monoclinic Al1 Br3 Cl2 Se1 Te1 Y2 (C2) by r2SCAN with the gap of HSE06, with independent particles => k (film, λ = 193 nm) 1.14, index of refraction of the film at 193 nm 2.21
rhombohedral Ga1 Ge3 Ir4 (R3) by r2SCAN+rVV10, with independent particles => k (film, λ = 193 nm) 2.52, index of refraction of the film at 193 nm 2.80, absorber thickness for OD = 3 at λ = 193 nm 40 nm
orthorhombic Ac2 H1 O2 P1 (Cmcm) by r2SCAN+D4 with the gap of HSE06, with independent particles => k (film, λ = 193 nm) 1.12, index of refraction of the film at 193 nm 2.53
tetragonal Ag4 In8 Sr1 (I4/mmm) by r2SCAN, with independent particles => k (film, λ = 193 nm) 1.55, index of refraction of the film at 193 nm 0.56, absorber thickness for OD = 3 at λ = 193 nm 76 nm